KTcCl5 [P-1] was studied in r2SCAN+rVV10, where its formation energy equals -1.42 eV per atom.
Within r2SCAN meta-GGA, Al₅Ru₄Ni [#123] is found to have a formation energy of -0.72 eV per atom.
Within r2SCAN meta-GGA, PdK₄O₄ [#87] is found to have a formation energy of -1.14 eV per atom.
Within r2SCAN meta-GGA, WTa₂Ti [#123] is found to have a formation energy of -0.01 eV per atom.
Rb3TaTeSe3 [R3m] was studied in r2SCAN+rVV10, where its formation energy equals -1.23 eV per atom.
Within r2SCAN meta-GGA, Pu₃LiRb₄O₁₂ [#42] is found to have a formation energy of -2.47 eV per atom.
Within r2SCAN meta-GGA, Ga₂Ni₇Ge₂ [#187] is found to have a formation energy of -0.26 eV per atom.
Within r2SCAN meta-GGA, RhAuSe₄ [#10] is found to have a formation energy of -0.35 eV per atom.
Cr₁₄MoV [#65] was studied in r2SCAN meta-GGA, where its formation energy equals 0.02 eV per atom.
Within r2SCAN+U+rVV10, RbNiAsCl6 [P312] is found to have a formation energy of -1.16 eV per atom.
NiLa₂GeO₆ [#14] was studied in r2SCAN+U, where its formation energy equals -2.83 eV per atom.
IrMg₂ [#139] was studied in r2SCAN meta-GGA, where its formation energy equals -0.35 eV per atom.
Within r2SCAN meta-GGA, Au₅Pd₂Mg [#55] is found to have a formation energy of -0.32 eV per atom.
FeMn₅MgO₁₂ [#1] was studied in r2SCAN+U+rVV10, where its formation energy equals -1.89 eV per atom.
Within r2SCAN meta-GGA, Ni₁₂Ti₃Si [#123] is found to have a formation energy of -0.45 eV per atom.
calcium bromide chloride [#11] was studied in r2SCAN+rVV10, where its formation energy equals -2.54 eV per atom.
Within r2SCAN meta-GGA, Au₃IrHf₂ [#99] is found to have a formation energy of -0.68 eV per atom.
MgSc₃O [#6] was studied in r2SCAN meta-GGA, where its formation energy equals -1.24 eV per atom.
Within r2SCAN meta-GGA, perovskite-type Rh₃DyB is found to have a formation energy of -0.86 eV per atom.
Within r2SCAN meta-GGA, Ti₈C₄Bi [#12] is found to have a formation energy of -0.73 eV per atom.
Co₂P₃O₁₀ [#2] was studied in r2SCAN+U, where its formation energy equals -2.07 eV per atom.
Within r2SCAN meta-GGA, Np₂SrCsO₇ [#123] is found to have a formation energy of -3.05 eV per atom.
AgNi₂Sr₂ [#71] was studied in r2SCAN meta-GGA, where its formation energy equals 0.00 eV per atom.
Within r2SCAN+rVV10, ULa₃Cs₃S₈ [#166] is found to have a formation energy of -2.11 eV per atom.
Within r2SCAN meta-GGA, Ni₁₂Nb₂P₇ [#174] is found to have a formation energy of -0.65 eV per atom.
Within r2SCAN meta-GGA, Pu₂Pa₃O₉ [#119] is found to have a formation energy of -3.71 eV per atom.
HfPd5Al4 [P4/mmm] was studied in r2SCAN meta-GGA, where its formation energy equals -0.84 eV per atom.
LaMgIn [P-62m] was studied in r2SCAN meta-GGA, where its formation energy equals -0.54 eV per atom.
Within r2SCAN meta-GGA, MgRh6Zn5 [Immm] is found to have a formation energy of -0.45 eV per atom.
BaDy2CuO5 [Pnma] was studied in r2SCAN meta-GGA, where its formation energy equals -3.02 eV per atom.
Within r2SCAN+rVV10, ZrCuKTe₃ [#11] is found to have a formation energy of -0.94 eV per atom.
NiCu₂Rb₃Cl₉ [#164] was studied in r2SCAN+U, where its formation energy equals -1.37 eV per atom.